Computed values

Calculations on the (010) face of monoclinic KBr2 in C2/m (4.9 Å film) with vdW-DF-cx (remark: doubtful: it includes the strain energy of another functional's geometry) yield a surface energy σ of 0.18 J m⁻².